Calculated properties

ordered MoSe$_{0.25}$Te$_{1.75}$ (space group P3m1), In$_{\mathrm{Mo}}$ (site 4 of 4), 1 in 12 by rev-vdW-DF2 -> calculated electronic gap between occupied and empty levels 0.000 eV
Cr2VAs2I2 (space group C2/m), (001) surface, 12.2 Å film by DFT (PBEsol) -> mean nearest-neighbour distance 2.550 Å, z$_{max}$ − z$_{min}$ of the slab's atomic positions 9.831 Å, shortest interatomic distance 2.442 Å